Simulation summary

PET-OMat-S (machine-learned potential) predicts that an As(S) center (site 4 of 4) in ordered Cd₀.₈Hg₀.₂S₀.₈Se₀.₂ [P1] (1 of 12 replaced) has a ΔE_sub of 1.5 eV. HSE06 hybrid DFT gives a neutral Te vacancy (site 3 of 4) in W2TiMoTe8 [P1] (24-atom cell, from the pure elements) (remark: doubtful: it includes the strain energy of another functional's geometry) a defect formation enthalpy ΔH_f of 3.3 eV. HSE12 gives RuPbO₃ [P2₁/m] a computed electronic band gap of 1.4 eV. r2SCAN meta-GGA predicts that C substituting for B in CuBS2 [I-42d] (1 in 10) has a total spin magnetic moment of the cell of 1 Bohr magnetons and a highest spin moment of any atom of 0.204 Bohr magnetons. HSE06 hybrid DFT gives ordered Ga₀.₆Al₀.₄As₀.₈Sb₀.₂ [Cm] a computed largest spacing between adjacent energy levels near the Fermi level of 1.539 eV and a computed energy separation between the highest filled and lowest empty states of 1.539 eV. r2SCAN-L predicts that a Ga(B) center (site 1 of 3) in Mo₂VNbB₄ [Amm2] (1 of 12 replaced) (remark: doubtful: it includes the strain energy of another functional's geometry) has a ΔE_sub of 2.8 eV. HISS+SOC predicts that the (001) Ba₂PN₃ surface [P1̄] (6.3 Å slab) has an ionization potential (IP) of 1.9 eV. r2SCAN meta-GGA predicts that a neutral Hg vacancy in Ag2HgGeTe4 [I-4] (32-atom cell, from the pure elements) has a defect formation enthalpy ΔH_f of 1.3 eV. MACE-MPA-0 (machine-learned potential) gives Pd4P [I41/a] a G_H of 35.58 GPa, a Young's modulus E in the Hill approximation of 98.60 GPa, an elastic constant C11 of 212.2 GPa, an elastic constant C12 of 94.44 GPa, an elastic constant C13 of 114.4 GPa and an elastic constant C33 of 225.6 GPa. Experimentally, Pd4P (amorphous) has a shear modulus of 28.2 GPa and a Young's modulus of 80.5 GPa. r2SCAN+SOC gives the (110) PdTa surface [P4/mmm] (7.9 Å slab) an average DOS within approximately ±0.2 eV of the Fermi level of 1.121 states/eV per atom. DFT (PBEsol) gives a Hg(Au) center in AuK₂P [Cmcm] (1 of 8 replaced) (remark: doubtful) a ΔE_sub of 1.1 eV. SOGGA predicts that the (110) Ru₃Ti₅ surface [P4/mmm] (10.8 Å slab) (remark: doubtful: it includes the strain energy of another functional's geometry) has a surface energy γ of 2.6 J/m^2.